Calculations on gadolinium gallium fluoride (GdGaF6) (R-3) with r²SCAN yield a density of 4.67 g cm⁻³, an energy relative to competing phases of 56 meV atom⁻¹ and an atomisation energy per atom of 5.12 eV per atom. With r²SCAN, we obtain for CsRbPtAs2 (Cmcm) a density of 5.80 g cm⁻³, an energy relative to competing phases of -13 meV atom⁻¹ and an atomisation energy per atom of 3.22 eV per atom. With r2SCAN+rVV10, we obtain for cesium cobalt sulfide (CsCoS2) (Immm) a density of 3.86 g cm⁻³, an energy relative to competing phases of 15 meV atom⁻¹ and an atomisation energy per atom of 3.84 eV per atom. With r²SCAN, we obtain for arsenopyrite-type FeAsSe (non-spin-polarized) a density of 7.40 g cm⁻³ and an atomisation energy per atom of 3.56 eV per atom. Experimentally, FeAsSe (arsenopyrite type, P21/c) has a density of 7.24 g/cm³ (298 K, X-ray density). Calculations on terbium hafnium boride (Tb3Hf2B10) (P6/mmm) with GGA-PBE yield a density of 9.26 g cm⁻³, an energy relative to competing phases of 5 meV atom⁻¹ and a density of states at the Fermi level of 0.25 per eV per atom. Calculations on Ba(N3)Cl (P21/m) with r²SCAN yield a density of 3.67 g cm⁻³, an energy relative to competing phases of 17 meV atom⁻¹ and an atomisation energy per atom of 4.62 eV per atom. With r²SCAN, we obtain for lithium copper gold oxide (Li2CuAuO4) (Fmmm) a density of 6.22 g cm⁻³ and an atomisation energy per atom of 3.78 eV per atom. With r2SCAN+U, we obtain for CuCoF6 (Imma) a density of 3.10 g cm⁻³ and an energy relative to competing phases of 28 meV atom⁻¹. Calculations on potassium vanadium arsenide (K3VAs2) (Ibam) with r²SCAN yield a density of 2.81 g cm⁻³, an atomisation energy per atom of 2.71 eV per atom and a density of states at the Fermi level of 0.148 per eV per atom. With r²SCAN, we obtain for strontium cobalt oxide (SrCo3O6) (P-31m) a density of 5.02 g cm⁻³, an energy relative to competing phases of 18 meV atom⁻¹, an atomisation energy per atom of 5.02 eV per atom and a density of states at the Fermi level of 0.20 per eV per atom. Calculations on LuNi2 Laves phase (Fd-3m) with r²SCAN yield a density of 11.31 g cm⁻³, an atomisation energy per atom of 5.01 eV per atom and a density of states at the Fermi level of 0.57 per eV per atom. With GGA-PBE, we obtain for Y4AsP2 (P2/m) a density of 4.51 g cm⁻³, an energy relative to competing phases of 20 meV atom⁻¹, an atomisation energy per atom of 5.19 eV per atom and a density of states at the Fermi level of 0.48 per eV per atom.